Formula  Symmetry  Case  Theory  Result
tetragonal ZnRhRuTi  P4mm, no. 99  neutral V_Ti center, simulation box of 32 atoms  r2SCAN+D3(BJ)  DOS near EF (about ±0.4 eV) 0.630 states/eV per atom
orthorhombic W₃Ta₁₃  Amm2, no. 38  -  HSE03  DOS near EF (about ±0.4 eV) 0.999 states/eV per atom
tetragonal Zn₃Cu₂Ta  P4/mmm, no. 123  neutral Zn_Ta center, simulation box of 24 atoms  TPSS  DOS near EF (about ±0.4 eV) 0.352 states/eV per atom
Fe3AlSi2  P4/mmm  Co substituting for Fe (next to 4 Al, 6 Fe and 4 Si), 1 in 12  DFT-PBEsol  DOS near EF (about ±0.4 eV) 0.522 states/eV per atom
orthorhombic Cu₄La₂CaSi₄  Immm, no. 71  -  r2SCAN+SOC  DOS near EF (about ±0.4 eV) 0.412 states/eV per atom
rhombohedral InB₄N₄P  R3m, no. 160  neutral V_B center (site 1 of 4), simulation box of 40 atoms  DFT-PBEsol  DOS near EF (about ±0.4 eV) 0.156 states/eV per atom
tetragonal CuRu₂Ti₃  P4/mmm, no. 123  -  vdW-DF3-opt2  DOS near EF (about ±0.4 eV) 0.690 states/eV per atom
SrLa2Bi9  P4/mmm  neutral Bi vacancy (site 3 of 4), 24-atom cell  vdW-DF2  DOS near EF (about ±0.4 eV) 0.570 states/eV per atom
tetragonal IrCoSi₄  P4/mmm, no. 123  neutral V_Ir center, simulation box of 24 atoms  DFT (r2SCAN)  DOS near EF (about ±0.4 eV) 0.302 states/eV per atom
Heusler Co₂MnGe  -  In_Mn center, 1-in-8 replacement  DFT (r2SCAN)  DOS near EF (about ±0.4 eV) 0.414 states/eV per atom; electron spin polarization in an energy window around EF 41.19 %; M_tot per cell 36.41 Bohr magnetons; largest local spin magnetic moment μ_spin 3.333 Bohr magnetons
ScPdGa  P-6m2  neutral Sc vacancy, 36-atom cell  hybrid DFT (HSE06)  DOS near EF (about ±0.4 eV) 0.455 states/eV per atom
delta-Cr  -  Ru_Cr center (12-fold site), 1-in-32 replacement  DFT (r2SCAN)  DOS near EF (about ±0.4 eV) 0.784 states/eV per atom